{"compound": "AlBNP", "space_group": "Pmm2, No. 25", "system": "-3% biaxial strain in the (010) plane, other dimensions held", "method": "r²SCAN", "average nearest-neighbor distance ⟨d_NN⟩ [Å]": 1.762, "minimum first-shell distance around Al [Å]": 1.878, "longest center-to-vertex distance in the Al coordination polyhedron [Å]": 1.878}
{"compound": "ordered Cd0.25Zn0.75Te", "space_group": "P-4m2, No. 115", "system": "+0.8% biaxial strain in the (001) plane", "method": "r2SCAN+D3(BJ)", "orientationally averaged electronic relative permittivity ε_r,∞": 7.807, "static refractive index n(0) averaged over directions": 2.794}